Simulation summary

crystal; space group; functional; result
CsNaNpF6; P-31c, trigonal; r2SCAN+U; "sizes of spin moments (with spin-orbit coupling, Np) 2.45 μB; net spin moment (with spin-orbit coupling) 2.87 μB per formula unit"
Ti4Rh5In; P4/mmm, tetragonal; r2SCAN; "interband ε2 (3 eV) 21; interband ε2 (5 eV) 12"
C6H14F2MoN2O4; C2/c; r2SCAN+rVV10; "electron density of states mass 20 m_e; effective density of conduction states at 300 K 2.3e+21 per cm³; distance to the next conduction band 0.00 eV; hole mass 11 m_e; hole density of states mass 9.0 m_e; effective density of valence states at 300 K 6.8e+20 per cm³"
Fe2NiB2; P4/mbm, tetragonal; r2SCAN; "colour CIELAB (L*) 77; colour CIELAB (a*) 1; colour CIELAB (b*) -1; colour CIELAB (C*) 1"